DFT results

Al$_{3}$Ni$_{12}$Co in P4/mmm, tetragonal
functional: r2SCAN
ω$_{p}$: 3.89 eV
square root of the mean-square Fermi velocity: 3.36 ×10⁵ m/s
figure of merit ρ$_{0λ}$: 13.1 ×10⁻¹⁶ Ω m²
ω$_{p}$,min: 3.10 eV
plasma frequency along the direction where it is highest: 4.23 eV
best-axis ρλ: 11.2 ×10⁻¹⁶ Ω m²

Y3Ag2Ga9 in Immm
functional: r2SCAN
ω$_{p}$: 4.27 eV
square root of the mean-square Fermi velocity: 5.65 ×10⁵ m/s
figure of merit ρ$_{0λ}$: 16.5 ×10⁻¹⁶ Ω m²
ω$_{p}$,min: 3.83 eV
plasma frequency along the direction where it is highest: 4.61 eV
best-axis ρλ: 14.6 ×10⁻¹⁶ Ω m²

Zn4Al in I4/m
functional: r2SCAN
ω$_{p}$: 11.07 eV
square root of the mean-square Fermi velocity: 15.6 ×10⁵ m/s
figure of merit ρ$_{0λ}$: 6.45 ×10⁻¹⁶ Ω m²
ω$_{p}$,min: 10.86 eV
plasma frequency along the direction where it is highest: 11.49 eV
best-axis ρλ: 6.02 ×10⁻¹⁶ Ω m²

SnZnCa in P6$_{3}$/mmc, hexagonal
functional: r2SCAN
ω$_{p}$: 1.55 eV
square root of the mean-square Fermi velocity: 5.13 ×10⁵ m/s
figure of merit ρ$_{0λ}$: 123 ×10⁻¹⁶ Ω m²
ω$_{p}$,min: 0.74 eV
plasma frequency along the direction where it is highest: 1.83 eV
best-axis ρλ: 92.8 ×10⁻¹⁶ Ω m²

Ga$_{3}$Ru$_{4}$Fe in I4/mmm, tetragonal
functional: r2SCAN
ω$_{p}$: 3.59 eV
square root of the mean-square Fermi velocity: 3.11 ×10⁵ m/s
figure of merit ρ$_{0λ}$: 13.4 ×10⁻¹⁶ Ω m²
ω$_{p}$,min: 3.40 eV
plasma frequency along the direction where it is highest: 3.68 eV
best-axis ρλ: 12.6 ×10⁻¹⁶ Ω m²

Y$_{2}$SbP in R$\bar{3}$m, rhombohedral
functional: r2SCAN+rVV10
ω$_{p}$: 2.44 eV
square root of the mean-square Fermi velocity: 6.90 ×10⁵ m/s
figure of merit ρ$_{0λ}$: 57.9 ×10⁻¹⁶ Ω m²
ω$_{p}$,min: 2.23 eV
plasma frequency along the direction where it is highest: 2.53 eV
best-axis ρλ: 54.5 ×10⁻¹⁶ Ω m²

Zn$_{3}$Pd$_{7}$ in C2/m, monoclinic
functional: r2SCAN
ω$_{p}$: 3.97 eV
square root of the mean-square Fermi velocity: 4.69 ×10⁵ m/s
figure of merit ρ$_{0λ}$: 16.6 ×10⁻¹⁶ Ω m²
ω$_{p}$,min: 3.38 eV
plasma frequency along the direction where it is highest: 4.41 eV
best-axis ρλ: 13.6 ×10⁻¹⁶ Ω m²

Zn$_{2}$PdIr$_{2}$MgY$_{3}$ in Amm2, orthorhombic
functional: r2SCAN
ω$_{p}$: 3.67 eV
square root of the mean-square Fermi velocity: 3.99 ×10⁵ m/s
figure of merit ρ$_{0λ}$: 15.6 ×10⁻¹⁶ Ω m²
ω$_{p}$,min: 3.21 eV
plasma frequency along the direction where it is highest: 4.23 eV
best-axis ρλ: 11.7 ×10⁻¹⁶ Ω m²